Simulation summary

r2SCAN run on NbNi4IrCuTe2 (100) in C2/m, No. 12, spin-restricted finished: γ_surf = 0.24 J m-2
r2SCAN+rVV10 run on Ba3ScRuAsO4 (001) in P4/nmm, No. 129 finished: γ_surf = 0.59 J m-2